Computed values

Compound & Symmetry & System & Theory & Remark & Result \\
\hline
TiHfMoSi6 & No. 3 & - & vdW-DF-cx & doubtful: it includes the strain energy of another functional's geometry & energy of formation -0.57 eV per atom \\
BaB2HfO6 & R-3 & - & LAK & doubtful: it includes the strain energy of another functional's geometry & energy of formation -3.30 eV per atom \\
AgCu2AsSe4 & No. 121 & fixed AgCu2AsS4 cell & TASK & - & theoretical smallest direct gap 0.464 eV \\
A15 Nb3Pt & No. 223 & - & OFR2 & - & density of states within about 0.4 eV of the Fermi level 1.096 states/eV per atom \\
Cu2TlAlSe3S & No. 1 & - & GGA-PBEsol & - & volume 22.3 Å³ per atom \\
Ca2AuZn3 & No. 166 & - & r²SCAN & - & energy of formation -0.43 eV per atom \\
Y3LuB4 & Cm & - & GGA-PBEsol & - & volume 17.3 Å³ per atom \\
ordered Mg0.25Zn0.75Te0.25S0.5Se0.25 & No. 38 & - & r2SCAN+rVV10 & - & hole mass (harmonic mean over directions) 0.433 m_e; energy of mixing from MgZn3S3Se and MgZn3Te3Se in the Amm2 structure 59.93 meV/atom \\